Calculated properties

SrGaGe in P6_3/mmc by r2SCAN, intrinsic part, bands filled at 300 K -> spin Hall conductivity in r2SCAN with the spin along its own flow 11 ħ/e S/cm, spin Hall conductivity in r2SCAN 13 ħ/e S/cm
Ta4BeAl in P4/mcc by r2SCAN, intrinsic part, bands filled at 300 K -> spin Hall conductivity in r2SCAN with the spin along its own flow 151 ħ/e S/cm, spin Hall conductivity in r2SCAN -386 ħ/e S/cm
Ba6Bi3O2 in I4/mmm by r2SCAN, intrinsic part, bands filled at 300 K -> spin Hall conductivity in r2SCAN with the spin along its own flow 86 ħ/e S/cm, spin Hall conductivity in r2SCAN 149 ħ/e S/cm
Nb2AlC MAX phase in P6_3/mmc by r2SCAN, intrinsic part, bands filled at 300 K -> spin Hall conductivity in r2SCAN with the spin along its own flow 34 ħ/e S/cm, spin Hall conductivity in r2SCAN -120 ħ/e S/cm
LaIr2Zn2 in P4/mmm by r2SCAN, intrinsic part, bands filled at 300 K -> spin Hall conductivity in r2SCAN with the spin along its own flow 358 ħ/e S/cm, spin Hall conductivity in r2SCAN 632 ħ/e S/cm
La4Rh3Au in Pmm2 by r2SCAN, intrinsic part, bands filled at 300 K -> spin Hall conductivity in r2SCAN with the spin along its own flow 167 ħ/e S/cm, spin Hall conductivity in r2SCAN 105 ħ/e S/cm
Ba2Bi3 in Immm by r2SCAN, intrinsic part, bands filled at 300 K -> spin Hall conductivity in r2SCAN with the spin along its own flow 233 ħ/e S/cm, spin Hall conductivity in r2SCAN 66 ħ/e S/cm
W2Ir2PtB5 in Imm2 by r2SCAN, intrinsic part, bands filled at 300 K -> spin Hall conductivity in r2SCAN with the spin along its own flow 298 ħ/e S/cm, spin Hall conductivity in r2SCAN -242 ħ/e S/cm
Y2MgPd2 in P4/mbm by r2SCAN, intrinsic part, bands filled at 300 K (remark: two meshes differ by 29) -> spin Hall conductivity in r2SCAN with the spin along its own flow 29 ħ/e S/cm
Hf2MoAl3 in R-3m by r2SCAN, intrinsic part, bands filled at 300 K -> spin Hall conductivity in r2SCAN with the spin along its own flow 47 ħ/e S/cm, spin Hall conductivity in r2SCAN -461 ħ/e S/cm
Y10Ge3Bi3 in P-62m by r2SCAN, intrinsic part, bands filled at 300 K (remark: two meshes differ by 11) -> spin Hall conductivity in r2SCAN with the spin along its own flow 5 ħ/e S/cm
TaNiAl in Amm2 by r2SCAN, intrinsic part, bands filled at 300 K (remark: without its moments) -> spin Hall conductivity in r2SCAN with the spin along its own flow 157 ħ/e S/cm, spin Hall conductivity in r2SCAN -277 ħ/e S/cm
Y4Pd3Ga in Pmm2 by r2SCAN, intrinsic part, bands filled at 300 K -> spin Hall conductivity in r2SCAN with the spin along its own flow 73 ħ/e S/cm, spin Hall conductivity in r2SCAN 18 ħ/e S/cm
Hf3ZnN in Cmcm by r2SCAN, intrinsic part, bands filled at 300 K -> spin Hall conductivity in r2SCAN with the spin along its own flow 61 ħ/e S/cm, spin Hall conductivity in r2SCAN -86 ħ/e S/cm
LuHf4N5 in R-3m by r2SCAN, intrinsic part, bands filled at 300 K -> spin Hall conductivity in r2SCAN with the spin along its own flow 43 ħ/e S/cm, spin Hall conductivity in r2SCAN -22 ħ/e S/cm
BiPtSe in P213 by r2SCAN, intrinsic part, bands filled at 300 K (remark: two meshes differ by 33) -> spin Hall conductivity in r2SCAN with the spin along its own flow 39 ħ/e S/cm
LaIr2Zn4 in P4_2/mnm by r2SCAN, intrinsic part, bands filled at 300 K (remark: two meshes differ by 51) -> spin Hall conductivity in r2SCAN with the spin along its own flow 0 ħ/e S/cm
Ca4Au5Ge3 in Cm by r2SCAN, intrinsic part, bands filled at 300 K -> spin Hall conductivity in r2SCAN with the spin along its own flow 124 ħ/e S/cm, spin Hall conductivity in r2SCAN 87 ħ/e S/cm
Cu6ZnAl3 in P2_1/m by r2SCAN, intrinsic part, bands filled at 300 K (remark: two meshes differ by 55) -> spin Hall conductivity in r2SCAN with the spin along its own flow 29 ħ/e S/cm
sigma-phase Ta2Al by r2SCAN, intrinsic part, bands filled at 300 K -> spin Hall conductivity in r2SCAN with the spin along its own flow 421 ħ/e S/cm, spin Hall conductivity in r2SCAN -661 ħ/e S/cm
Hf2SnC MAX phase in P63/mmc by r2SCAN, intrinsic part, bands filled at 300 K -> spin Hall conductivity in r2SCAN with the spin along its own flow 180 ħ/e S/cm, spin Hall conductivity in r2SCAN -395 ħ/e S/cm
BaSn2 in P-3m1 by r2SCAN, intrinsic part, bands filled at 300 K -> spin Hall conductivity in r2SCAN with the spin along its own flow 129 ħ/e S/cm, spin Hall conductivity in r2SCAN 203 ħ/e S/cm
D019 WIr3 by r2SCAN, intrinsic part, bands filled at 300 K -> spin Hall conductivity in r2SCAN with the spin along its own flow 106 ħ/e S/cm, spin Hall conductivity in r2SCAN 80 ħ/e S/cm
HfSi in Cmcm by r2SCAN, intrinsic part, bands filled at 300 K -> spin Hall conductivity in r2SCAN with the spin along its own flow 156 ħ/e S/cm, spin Hall conductivity in r2SCAN -872 ħ/e S/cm
Hf6C5 in C2/m by r2SCAN, intrinsic part, bands filled at 300 K -> spin Hall conductivity in r2SCAN with the spin along its own flow 49 ħ/e S/cm, spin Hall conductivity in r2SCAN -281 ħ/e S/cm
HfTaSe4 in C2/m by r2SCAN, intrinsic part, bands filled at 300 K -> spin Hall conductivity in r2SCAN with the spin along its own flow 76 ħ/e S/cm, spin Hall conductivity in r2SCAN -38 ħ/e S/cm
BiIn4Te3 in I4/mmm by r2SCAN, intrinsic part, bands filled at 300 K -> spin Hall conductivity in r2SCAN with the spin along its own flow 36 ħ/e S/cm, spin Hall conductivity in r2SCAN -4 ħ/e S/cm
ScTa4C4 in I4/m by r2SCAN, intrinsic part, bands filled at 300 K -> spin Hall conductivity in r2SCAN with the spin along its own flow 302 ħ/e S/cm, spin Hall conductivity in r2SCAN -540 ħ/e S/cm
Hf5ZrN6 in C2/m by r2SCAN, intrinsic part, bands filled at 300 K -> spin Hall conductivity in r2SCAN with the spin along its own flow 70 ħ/e S/cm, spin Hall conductivity in r2SCAN -217 ħ/e S/cm
Hf3Al3C5 in P63/mmc by r2SCAN, intrinsic part, bands filled at 300 K -> spin Hall conductivity in r2SCAN with the spin along its own flow 3 ħ/e S/cm, spin Hall conductivity in r2SCAN -50 ħ/e S/cm
Sr3Nb4O12 in Im-3m by r2SCAN, intrinsic part, bands filled at 300 K -> spin Hall conductivity in r2SCAN with the spin along its own flow 0 ħ/e S/cm, spin Hall conductivity in r2SCAN -36 ħ/e S/cm
HfRuGe in P-62m by r2SCAN, intrinsic part, bands filled at 300 K -> spin Hall conductivity in r2SCAN with the spin along its own flow 321 ħ/e S/cm, spin Hall conductivity in r2SCAN -237 ħ/e S/cm